DFT results

When an oxygen-on-nitrogen substitution in In3NAs2 (space group P3m1) (substitution level 1/4) is calculated with DFT (r2SCAN), the average DOS within approximately ±0.4 eV of the Fermi level is 0.101 states/eV per atom. We ran DFT (PBE) on the W-Mo compound W2Mo (space group Fmmm) and found that its average DOS within approximately ±0.4 eV of the Fermi level is 0.535 states/eV per atom. We ran WC on AgBiO3 (silver bismuthate) (space group R-3) (remark: doubtful) and found that its average DOS within approximately ±0.4 eV of the Fermi level is 0.241 states/eV per atom. We ran PW91 on a neutral interstitial nitrogen atom in palladium cobalt silicide (PdCo3Si8) (space group Cmmm) (24-atom simulation cell) and found that its average DOS within approximately ±0.4 eV of the Fermi level is 0.238 states/eV per atom. We ran DFT (LDA) on niobium molybdenum sulfide (NbMoS4) (space group P-6m2) (remark: doubtful: the average over energy may be far from the value at the Fermi level itself, and can even change the other way) and found that its average DOS within approximately ±0.4 eV of the Fermi level is 0.370 states/eV per atom. We ran rSCAN on HfZr2CN2 (space group P3m1) and found that its average DOS within approximately ±0.4 eV of the Fermi level is 0.269 states/eV per atom. When TiSnS3Te (space group P3m1) (biaxially strained by -0.5% in the ordered crystal's own (0001) plane) is calculated with DFT (r2SCAN), the average DOS within approximately ±0.4 eV of the Fermi level is 0.178 states/eV per atom. When CuSn3O4 (space group P4mm) is calculated with rev-vdW-DF2 (remark: doubtful), the average DOS within approximately ±0.4 eV of the Fermi level is 0.188 states/eV per atom. We ran DFT (r2SCAN) on the Gd-Ni compound GdNi5 (space group P6/mmm) and found that its average DOS within approximately ±0.4 eV of the Fermi level is 0.863 states/eV per atom, its spin polarization P close to the Fermi level is -43.28 % and its largest local magnetic moment (spin contribution) is 6.744 μ_B. We ran DFT (r2SCAN) on Al substituting for Cd in CdSiCTe (space group R3m) (1 in 7) and found that its average DOS within approximately ±0.4 eV of the Fermi level is 0.172 states/eV per atom. When an indium-on-silicon substitution in WGeSi (space group I4mm) (20% In doping) is calculated with r2SCAN+SOC, the average DOS within approximately ±0.4 eV of the Fermi level is 0.256 states/eV per atom. When TaN (tantalum mononitride) (space group P-62m) is calculated with DFT (PBEsol), the average DOS within approximately ±0.4 eV of the Fermi level is 0.109 states/eV per atom. When ordered Ta0.25Nb0.75As0.25P0.75 (space group Cm) is calculated with r2SCAN+SOC, the average DOS within approximately ±0.4 eV of the Fermi level is 0.208 states/eV per atom. When the Sr-Pd-Pt compound SrPdPt (space group Imma) is calculated with r2SCAN+rVV10, the average DOS within approximately ±0.4 eV of the Fermi level is 0.477 states/eV per atom. We ran DFT (PBEsol) on a neutral carbon monovacancy (next to 1 Hf, 2 Nb and 3 Ta) in hafnium tantalum niobium carbide (HfTa2NbC4) (space group C2/m) (32-atom simulation cell) and found that its average DOS within approximately ±0.4 eV of the Fermi level is 0.313 states/eV per atom. We ran DFT (PBE) on Ag substituting for In in HgIn (space group R-3m) (1 in 16) (remark: doubtful: the k-mesh, or the interpolation on it, may be too coarse) and found that its average DOS within approximately ±0.4 eV of the Fermi level is 0.406 states/eV per atom.